According to PBEsol, the exchange of a host Si atom with a neighboring Si vacancy in ZrSi2 (space group Cmcm, No. 63) (2.39 Å hop between symmetry-equivalent Si sites (Wyckoff 4c, shortest bond Si–Si 2.39 Å), jump vector (0, -0.1, -0.5) in fractional coordinates) (remark: not checked against measurements) has an energy barrier of 0.34 eV.
At the r2SCAN level, the jump of one solute V atom into a neighboring Ag vacancy in Ag (space group Fm-3m) (2.9 Å jump with fractional vector 0, 0.5, 0.5) (remark: not checked against measurements; sensitive to the k-points; not relaxed in its magnetic state) shows an energy barrier of 0.59 eV.